Co4(TeO6)(TeO3)2 (space group P-1, triclinic) was studied in r2SCAN+U+rVV10, where its bulk modulus equals 62 GPa.
NiIrAsSe3 (space group Pc) was studied in r²SCAN, where its density equals 8.65 g/cm³, its energy above competing phases equals 59 meV/atom and its cohesive energy equals 4.11 eV/atom.
Within r²SCAN, Na2Lu4Si8PN17 (space group Cm) is found to have a shear modulus of 102 GPa and a Young's modulus of 258 GPa.
CuAl2PN4 (space group I-4, tetragonal) was studied in DD-r2SCANH with spin-orbit coupling, where its calculated band gap equals 4.09 eV.
Within r2SCAN+rVV10, Zr2O3Se (space group P4/nmm) is found to have a bulk modulus of 88 GPa.
Within r2SCAN+rVV10, Nb2MoO6(SO4)2 (space group R-3) is found to have a shear modulus of 39 GPa and a Young's modulus of 92 GPa.
Within HSE06+D3, Ag2MnWO6 (space group P-31c, trigonal) is found to have a calculated least direct gap of 2.93 eV, a calculated band gap with spin-orbit coupling of 2.71 eV, a density of 7.44 g/cm³ and an energy above competing phases of 16 meV/atom.
Within HSE, PtIn15O24 (space group P2) is found to have an energy of formation of -1.53 eV/atom.